First-principles data

Q: What does r2SCAN+rVV10 give for a free-standing (100) film of 6 cation layers cut from brookite (Pbca) TiO2 (indexed on a 9.2 × 5.4 × 5.1 Å cell, with 1 × (O replaced by 2 Cl) on each face per 28 Å² cell) (remark: not checked against measurements)?
A: The change from the bulk in the spacing between cation layers 1 and 2 (counted from the surface, mean of both faces) is -1.3 %, the change from the bulk in the spacing between cation layers 2 and 3 (counted from the surface, mean of both faces) is 0.1 % and the change from the bulk in the spacing between cation layers 3 and 4 (counted from the surface, mean of both faces) is -0.2 %.

Task: estimate the HSE06 result for the titanium interstitial in gallium arsenide (charge-state-specific ground-state geometry).
Answer: change in formation energy at a hydrostatic volume change of -1.5% (charge +2, Fermi level at the valence band top) 108 meV, change in formation energy at a hydrostatic volume change of +1.5% (charge +2, Fermi level at the valence band top) -102 meV, change in formation energy at -2% biaxial strain in the (001) plane in the most favourable orientation (charge +2, Fermi level at the valence band top) 316 meV, change in formation energy at +2% biaxial strain in the (001) plane in the most favourable orientation (charge +2, Fermi level at the valence band top) 109 meV, change in formation energy at -1% strain under uniaxial stress along [110] in the most favourable orientation (charge +2, Fermi level at the valence band top) 155 meV and change in formation energy at +1% strain under uniaxial stress along [110] in the most favourable orientation (charge +2, Fermi level at the valence band top) 25 meV

Task: estimate the HSE06 result for near-interfacial V_O defect with one F atom added, a-Al2O3 on a-InGaZnO4 (distance from interface 2 into the amorphous InGaZnO4: 2.5 Å) (remark: one site in one model; a nearby site is lower; a lower state of another sort isn't counted; not checked against measurements).
Answer: binding energy (positive if bound) relative to a free F atom (charge +1 before and after) 5.89 eV

Task: estimate the PBEsol ΔSCF on r2SCAN+rVV10 geometries result for a surface Hf atom (bonded to 3 O and 4 F; 2.7 Å below the surface's top heavy atom) of am-HfO2 with a surface F concentration of 6.7 at./nm² (remark: its lab check passed, but had no case like this; one small patch, and a learned potential made the glass; the surface is metastable, as it has a lower form; its calibration, in a metal, may not carry over; less sure for a transition metal in a compound).
Answer: core-level Hf 4f7/2 binding energy (from the vacuum level, calibrated to one measured line) 22.48 eV

Q: What does RPBE ΔSCF on r2SCAN+rVV10 geometries give for an O atom (bonded to C; O-C 1.15 Å; one of 3 alike) of intact adsorbed W(CO)6 on O-covered Mo(110) (0.50 ML, threefold sites, 2×1) (adsorbed at a surface density of 0.89 × 10¹⁴ per cm²) (remark: its lab check passed, but had no case like this; at best metastable, as a reacted form is lower; a charge-transfer final state, so the main line may lie higher)?
A: The core-level O 1s binding energy (from the Fermi level, calibrated to one measured line) is 532.34 eV.

Task: estimate the LC-ωPBE-D3(BJ)/SMD//B3LYP-D4 with no outer waters result for the aqueous conversion of [MoO2(OH)2(H2O)] and C6H8O7 into [MoO2(C6H7O7)(OH)] with elimination of 2 H2O (ligand, in any protonation state: citrate) (remark: not checked against measurements, and ωB97M-V/SMD's mean absolute error on binding constants is 8.1 log units).
Answer: log10 of the equilibrium constant at 25 °C 5.5

Q: What does r2SCAN give for helium diffusing interstitially in copper dialuminide (space group I4/mcm) (highest saddle point on the [001] migration path, He adjacent to 4 Al and 4 Cu)?
A: The shortest He-Al distance is 2.33 Å, the shortest He-Cu distance is 2.99 Å, the distance of He from the nearest ideal Al site is 1.81 Å and the length of He's hop is 2.40 Å.

Q: What does r2SCAN-D4//ωB97X-D3(BJ) give for AlH3⁻ formation through loss of neutral AsH3 in DEA to gaseous AlH3(AsH3) (remark: not checked against measurements)?
A: The thermochemical threshold energy at 0 K is -0.06 eV.

Q: What does HSE06 on r2SCAN geometries give for an O atom (of a hydroxyl; neighbours Zn at 2.11 Å (which has 4 O), In at 2.28 Å (6 O), In at 2.37 Å (6 O); H at 0.975 Å; 0.97 Å from the defect) at interstitial H (charge +1; as a hydroxyl; nearest metals Zn at 2.5 Å, Zn at 2.5 Å, In at 2.8 Å, In at 2.8 Å and Ga at 2.9 Å) in low-density amorphous InGaZnO4 (5.24 g/cm³) (remark: such values missed their lab check; a learned potential made the glass; includes a lasting rearrangement of the glass)?
A: The quadrupole coupling C_Q of ¹⁷O is -5.87 MHz and the field-gradient asymmetry η is 0.41.

Task: estimate the RPBE on rescaled PBEsol geometries result for the [11-2]-oriented open step edge on the (111) face of cobalt disilicide (structure: fluorite (C1), reconstruction: none, terrace termination: full Si-Co-Si layer, step height: one layer, vicinal surface: (132), terrace width: 7.5 Å, edge termination: third lowest in PBEsol energy at mid-range μ, least coordinated atom: Co (CN 4), Si deficiency relative to bulk and terraces: 1 per period) (remark: such dipoles came out smaller than the few measured ones).
Answer: step dipole moment per period (positive if it lowers the work function) 0.798 D

Q: What does scalar-relativistic CCSD(T) give for an isolated pair of neutral Be and Mg atoms (lowest electronic state found, relative to the separate atoms) (remark: not checked against measurements)?
A: The interaction energy (0.25 Å apart) is 783.3 eV, the interaction energy (0.3 Å apart) is 560.4 eV, the interaction energy (0.35 Å apart) is 416.1 eV, the interaction energy (0.4 Å apart) is 309.7 eV, the interaction energy (0.45 Å apart) is 231.5 eV and the interaction energy (0.5 Å apart) is 174.4 eV.

Q: What does harmonic transition-state theory on RPBE//rev-vdW-DF2 give for the reaction CH3C(O)CHC(O)CHO* + O* → CH3C(O)CHC(O)CO* + OH* on Cu(111) (remark: the barrier may be too low, as DFT didn't follow the whole path)?
A: The log10 of the forward rate constant in s⁻¹ (200 °C, per site at unit coverages) is 11.3, the log10 of the forward rate constant in s⁻¹ (300 °C, per site at unit coverages) is 11.9, the log10 of the forward rate constant in s⁻¹ (400 °C, per site at unit coverages) is 12.4 and the log10 of the backward rate constant in s⁻¹ (300 °C, per site at unit coverages) is 6.6.

Task: estimate the RPBE result for a single Ru atom adsorbed on Ru(10-10) (remark: the same calculation in r2SCAN+rVV10 missed its lab check on metal adatoms; the program warned about an electronic state; functionals disagree on its spin; the slab's magnetism may be an artefact).
Answer: adsorption energy from the free atom (negative if bound) -5.263 eV

Task: estimate the harmonic transition-state theory on RPBE//rev-vdW-DF2 result for the elementary step Mo(NH2)I* → Mo(HI)(NH)* on β-Mo2N(001) with Mo/N termination (remark: a lower path, on which other bonds change too, may exist; the barrier may be too low, as DFT didn't follow the whole path).
Answer: log10 of the backward rate constant in s⁻¹ (300 °C) 5.6

Task: estimate the r2SCAN+rVV10//rev-vdW-DF2 result for SiH4 on Co/Si-terminated CoSi(100) with 8.5 preadsorbed Cl atoms/nm² (lateral cell area: 1.17 nm²) (remark: the same calculation in rev-vdW-DF2 missed its lab check on clean surfaces; the surface itself rearranges; it may split as it lands; the slab's lower magnetic state isn't used; it binds differently on the clean surface).
Answer: change in adsorption energy from the clean surface (positive if weaker) 1.13 eV

Task: estimate the HSE06 result for polar orthorhombic (Pca21) Hf0.5Zr0.5O2 with Eu on 6.25% of the cation sites and compensating vacancies on 1.56% of the O sites (stress-free, one quasi-random Hf15Zr15Eu2O63 cell, single domain, axis 1 the long one and 3 along the polarization as counted from fluorite) (remark: not checked against measurements).
Answer: elastic constant C11 342 GPa, elastic constant C22 388 GPa, elastic constant C33 386 GPa, elastic constant C23 126 GPa, elastic constant C13 103 GPa and elastic constant C12 134 GPa

Q: What does r2SCAN give for amorphous indium zinc oxide (In:Zn = 1:2) with self-trapped holes forming a peroxide defect of charge +2 (on atoms within a few Å of an O site at the top of the valence band, originally bonded to Zn at 1.89 Å, Zn at 2.00 Å, In at 2.17 Å, In at 2.51 Å) (remark: a learned potential made the glass; not checked against measurements, and a related check on crystals missed; one site in one model; includes a lasting rearrangement of the glass; the holes would rather be in the valence band)?
A: The transition level below conduction band (+2/0) is 1.20 eV and the transition level above valence band (+2/0) is -0.28 eV.

Q: What does HSE06-D3(BJ)//r2SCAN+rVV10 with a ωB97M-V cluster correction give for the reaction Br* + H* → HBr(g) (recombinative desorption) at the two atoms of one dimer (Ge-Br and Ge-H) on Ge(001)-(2×1):H surface, apart from the reacting sites (lateral cell area of 2.56 nm²) (remark: not checked against measurements)?
A: The reaction energy (to the separated products) is 2.35 eV, the reaction energy (to the adsorbed products, before desorption) is 1.93 eV and the desorption energy of the gaseous product is 0.42 eV.

Q: What does rev-vdW-DF2//r2SCAN+rVV10 give for the reaction MoCl5 → MoCl5* (between the inhibitors) at a full inhibitor layer of aniline (bound by aniline + OH* → C6H6N* + H2O; 3.6 per nm²) on model of the native oxide film on cobalt, wurtzite CoO(0001) with bridging OH at a surface density of 5.7 nm⁻² (slab cell with a surface area of 1.40 nm²) (remark: not checked against measurements; this method nearly closes the oxide's gap)?
A: The reaction energy (from the separated reactants to the adsorbed products) is -2.46 eV.

Q: What does ωB97M-V/SMD//B3LYP-D4 give for the fourth transition state in the aqueous cleavage of the Ge-O bond of Ge(OH)F2-OGe(OH)3 (a cluster model of GeO2) by H2O2 (keeping its O-O bond) (3 further explicit waters, etchant at 1 mol/L, associative path; at this point: H transfer)?
A: The Ge-O Wiberg bond order (bond to the leaving group) is 0.46, the intrinsic atomic orbital charge on the central Ge is 1.76 e and the intrinsic atomic orbital charge on the leaving O is -0.85 e.

Q: What does rev-vdW-DF2 give for the reaction Pt(Cp)* → Pt(cyclo[CCHCHCHCH])* + H* on Si-terminated PtSi(011) (axes b < a < c) (remark: this method missed its lab check; the barrier may be too low, as DFT didn't follow the whole path)?
A: The activation barrier from the adsorbed reactant is 0.84 eV.

Q: What does HSE06 on r2SCAN geometries give for an O atom (of a hydroxyl; neighbours Ga at 1.98 Å (which has 3 O), In at 2.28 Å (5 O), In at 2.30 Å (6 O); H at 1.009 Å; 1.01 Å from the defect) at interstitial H (charge -1; as a hydroxyl; nearest metals Ga at 2.4 Å, In at 2.7 Å, In at 2.8 Å, In at 2.8 Å and In at 3.2 Å) in amorphous In-Ga oxide (In:Ga = 2:1) (remark: such values missed their lab check; a learned potential made the glass; it may ionize in a larger cell; metals trap two of the electrons, and in HSE06 such forms are almost never as stable as charge +1; the sign means little, as η is near 1)?
A: The quadrupole coupling C_Q of ¹⁷O is 4.21 MHz and the field-gradient asymmetry η is 0.80.

Task: estimate the ωB97M-V//r2SCAN+rVV10 result for Mo(CO)6 adsorbed on a full inhibitor layer of hexanethiol (bound by HexSH + OH* → C6H13S* + H2O; 4.5 per nm²), less one molecule per cell, on amorphous Al2O3 with 7.2 OH per nm² (1.11 nm² cell) (remark: not checked against measurements; one patch of a glass that a learned potential made; the slab has a lower form).
Answer: molecular adsorption energy (negative if bound) -0.59 eV

Q: What does transition-state theory with Eckart tunneling on ωB97M-V//ωB97X-D3(BJ) give for the gas-phase oxidative addition Rh(C2H4)Cp + CH3CH2I → Rh(C2H4)(C2H5)CpI (remark: this method missed its lab check on rates; may be far slower at low pressure; backside and radical paths weren't searched)?
A: The log10 of the rate constant in cm³ molecule⁻¹ s⁻¹ (100 °C, high-pressure limit) is -17.9, the log10 of the rate constant in cm³ molecule⁻¹ s⁻¹ (200 °C, high-pressure limit) is -17.3, the log10 of the rate constant in cm³ molecule⁻¹ s⁻¹ (300 °C, high-pressure limit) is -16.9 and the log10 of the rate constant in cm³ molecule⁻¹ s⁻¹ (400 °C, high-pressure limit) is -16.6.

Task: estimate the transition-state theory on optB88-vdW//r2SCAN+rVV10 result for the reaction C6H6N* + H2 → aniline + H* at a full inhibitor layer of aniline (bound by aniline → C6H6N* + ½ H2; 2.0 per nm²) on W (110), bare (A = 1.48 nm², P = 10 Pa) (remark: r2SCAN+rVV10 missed its lab check on layers' densities and losses; a barrierless path may exist; includes a rearrangement of the surface; the adsorbed molecule has a nearly broken bond; the saddle covers only part of the step).
Answer: log10 of the net rate per site in s⁻¹, ignoring competing reactions (150 °C) -15.1, log10 of the net rate per site in s⁻¹, ignoring competing reactions (250 °C) -8.5, log10 of the net rate per site in s⁻¹, ignoring competing reactions (350 °C) -5.3 and log10 of the net rate per site in s⁻¹, ignoring competing reactions (450 °C) -3.3

Task: estimate the r2SCAN+rVV10 result for the reaction NH2* + EtOH → OEt* + NH3 (EtOH = ethanol) on AlN(0001) with 0.75 ML NH2 + 0.25 ML NH3 on the surface Al atoms (slab cell with a surface area of 1.00 nm²) (remark: an unconfirmed saddle; the polar slab has an unscreened field).
Answer: H-N distance at the transition state (a bond that the reaction forms) 1.01 Å, Al-O distance at the transition state (a bond that the reaction forms) 2.10 Å, O-H distance at the transition state (a bond that the reaction breaks) 2.09 Å, Al-N distance at the transition state (a bond that the reaction breaks) 2.06 Å and lower bound on the transition state's imaginary frequency 44 cm-1

Q: What does r2SCAN+rVV10 give for CHF3 adsorbed on Si(100)-(2×1), with one OH and one H on each dimer, and every OH on the same side of the row (coverage 0.85 per nm², intact)?
A: The deformation energy of the surface is 0.05 eV, the deformation energy of the adsorbate is 0.01 eV, the interaction energy of the deformed adsorbate and surface is -0.39 eV, the nonlocal dispersion term of the adsorption energy is -0.17 eV, the zero-point energy change on adsorption is 0.02 eV and the highest harmonic wavenumber of the adsorbate is 3165 cm-1.

Q: What does HISS give for a regular Si-O bond near the interface of SiO2 on the polar faces of GaN (1.3 Å into the amorphous SiO2 from interface 1, the Ga face, (0001), of GaN against SiO2, total charge 0, reaction: Si-O + H2O → Si-OH + H-O) (remark: one path at one site in one model; an end point may not be fully relaxed; the path dips below its end; the products have a lower arrangement; not checked against measurements)?
A: The energy of the final state relative to the neutral site alone and H2O in the gas is -1.17 eV.

Q: What does r2SCAN-D4/SMD//B3LYP-D4 give for Si–Cl bond rupture in liquid water by H2O attack on SiH2(SiH3)–Cl (a model cluster for halogen-etched Si) (associative mechanism, in pure water, 3 extra water molecules treated explicitly) (remark: this method missed its lab check; rough, as its top isn't a saddle)?
A: The Gibbs energy barrier at 25 °C (largest rise from the reactants or any minimum reached first) is 23.3 kJ/mol and the log10 of the Eyring rate per bond in s⁻¹ (25 °C, in pure water) is 8.7.

Task: estimate the PBEsol (partly with r2SCAN force constants) + T-matrix and Boltzmann transport result for Y on C's site in 4H-SiC (space group P63mc) (4H polytype, quasi-cubic (k) C site, charge +3, Y relaxed off the site, like an interstitial beside a vacancy, no free-carrier scattering, 1e20 defects/cm³, 300 K, relaxation-time approximation) (remark: the same calculation in r2SCAN missed its lab check on dopants that give free carriers; the defect's scattering is probably a little low; from a small supercell, whose images affect the defect strongly; sensitive to a small gap between the defect's levels).
Answer: phonon frequency (below which 50% of the heat is carried) 2.0 THz and phonon mean free path (below which 50% of the heat is carried) 2000 nm

Task: estimate the HSE06 result for boron on the arsenic site in aluminum arsenide (net charge -2 e).
Answer: on-site force constant of B (in any direction) 14.7 eV/Å²

Task: estimate the ωB97M-V//ωB97X-D3(BJ) result for the dissociation of WOF2⁻ into WOF⁻ and F in the gas phase (remark: not checked against measurements; a ground state's spin is unsure).
Answer: dissociation energy at 0 K 5.79 eV